Simulation summary

crystal	symmetry	method	L* value	CIELAB red-green coordinate a*	colour coordinate b*	C* value in CIELAB color space
Ca2LaMgN	P4/mmm	r2SCAN+rVV10	69	1	-15	15
Zn₂Rh₃Ta	No. 123	DFT (r2SCAN)	74	1	0.00	1
SrIrSi	P213	DFT (r2SCAN)	76	2	1	2
PdMgCa₂	No. 123	DFT (r2SCAN)	84	6	10	12
ScNi6Sn6	P6/mmm	DFT (r2SCAN)	77	-1	3	3
Mn₃HfB₂	No. 191	DFT (r2SCAN)	75	0.00	2	2
ZnRh₂Y₂	No. 71	DFT (r2SCAN)	74	3	0.00	3
RhLaSi	No. 14	DFT (r2SCAN)	77	-1	1	1
Ti3BO	Cmcm	DFT (r2SCAN)	75	1	0.00	1
GaV₆P	No. 200	DFT (r2SCAN)	81	1	1	1
SrLaPt2	P21/m	DFT (r2SCAN)	73	-1	-4	4
Ga₃Ag₈Ca₃	No. 71	DFT (r2SCAN)	89	0.00	2	2
Sn₇In₂Ba₃	No. 166	DFT (r2SCAN)	85	1	3	3
Ag₂Rh₃Ca₈	No. 65	DFT (r2SCAN)	82	0.00	8	8
SnGaTi₄	No. 12	DFT (r2SCAN)	78	0.00	1	1
Be₂Ta₃	No. 127	DFT (r2SCAN)	72	7	2	8
GaZr₂N	No. 194	DFT (r2SCAN)	79	-2	-2	3
Zn₆NbMg	No. 123	DFT (r2SCAN)	80	2	0.00	2
Al₂RhNiLa	No. 129	DFT (r2SCAN)	80	-2	1	2
Ir₄Sr₂Ge₃Sb	No. 115	DFT (r2SCAN)	78	4	8	9
Ru₆Nb₅Sb	No. 71	DFT (r2SCAN)	81	0.00	-1	1
Pt₇Mg₄Si₆	No. 229	DFT (r2SCAN)	78	1	0.00	1
AuPt₈	No. 71	DFT (r2SCAN)	89	0.00	4	4
Ti10Si3Sb3	P-62m	DFT (r2SCAN)	78	0.00	8	8